DFT results

According to DFT (PBEsol), SrHfBi2Sb4 (space group P4/mmm, No. 123) ((001) biaxial strain, ε = +3%) (remark: doubtful) has a density of states at the Fermi level of 0.533 states/eV per atom and an energy relative to the unstrained cell of 6.034 meV/atom.

According to revPBE, TiTa (space group Pm-3m) has a density of states at the Fermi level of 2.099 states/eV per atom and a mean Fermi velocity of 3.650 10⁵ m/s.

According to r2SCAN meta-GGA, Ba2TiRuO6 (space group Fm-3m) (started as Fm-3m) has a density of states at the Fermi level of 0.227 states/eV per atom, a spin polarisation near the Fermi level of -100 % and a largest spin moment on one atom of 1.143 μB.

At the PBE+SOC level, ordered Ta0.75Nb0.25C (space group Pm-3m, No. 221) ((001) biaxial strain, ε = +2.4%) shows a density of states at the Fermi level of 0.352 states/eV per atom.

At the DFT (PBEsol) level, CaCu5-type GdCu5 shows a density of states at the Fermi level of 0.618 states/eV per atom, a spin polarisation near the Fermi level of 7.81 % and a largest spin moment on one atom of 6.955 μB.

At the DFT (PBEsol) level, SnGe (space group F-43m) (at 4.5 GPa) shows a density of states at the Fermi level of 0.011 states/eV per atom.

According to DFT (PBE), RuPdAl2 (space group P4/mmm) has a density of states at the Fermi level of 0.199 states/eV per atom and a mean Fermi velocity of 7.814 10⁵ m/s.

According to GFN1-xTB (tight binding), FeTi2S2Se2 (space group C2/m) (remark: doubtful: it relaxed to a cell whose proportions differ from the given one's by over 8%) has a density of states at the Fermi level of 2.322 states/eV per atom.

According to r2SCAN meta-GGA, a two-dimensional crystal of TiSnS2Se2 has a density of states at the Fermi level of 0.184 states/eV per atom.

At the DFT-LDA level, NiZn (space group P-6m2, No. 187) shows a density of states at the Fermi level of 0.693 states/eV per atom.

According to DFT (PBEsol), MgCoO2 (space group R-3m, No. 166) (at 2 GPa) has a density of states at the Fermi level of 0.662 states/eV per atom, a mean Fermi velocity of 1.463 10⁵ m/s, a spin polarisation near the Fermi level of -100 % and a largest spin moment on one atom of 2.498 μB.

At the AM05 level, Pb2ZrRuO6 (space group P4/mmm, No. 123) shows a density of states at the Fermi level of 0.360 states/eV per atom, a spin polarisation near the Fermi level of -7.95 % and a largest spin moment on one atom of 1.091 μB.

At the DFT (PBEsol) level, Bi2RuFeO6 (space group R3, No. 146) ((0001) biaxial strain, ε = +2%) shows a density of states at the Fermi level of 0.569 states/eV per atom, a largest spin moment on one atom of 3.610 μB, an energy relative to the unstrained cell of 7.195 meV/atom and a mean in-plane stress, positive in tension of 4.962 GPa.

According to revPBE, TaHfSi2 (space group R-3m, No. 166) has a density of states at the Fermi level of 0.581 states/eV per atom and a mean Fermi velocity of 5.405 10⁵ m/s.

According to SCAN, FeCoZnSi (space group F-43m) has a density of states at the Fermi level of 0.572 states/eV per atom, a mean Fermi velocity of 3.427 10⁵ m/s, a spin polarisation near the Fermi level of -60.46 % and a largest spin moment on one atom of 2.745 μB.

According to DFT (PBE), Zr4In2BO (space group P-3m1, No. 164) has a density of states at the Fermi level of 0.444 states/eV per atom.